## Mo2SeTe3 in P3m1, +2% uniaxial strain along [11-20]
DFT (LDA) results
strain energy per atom: 3.844 meV per atom
longitudinal stress in uniaxial tension (+) or compression (−): 2.536 GPa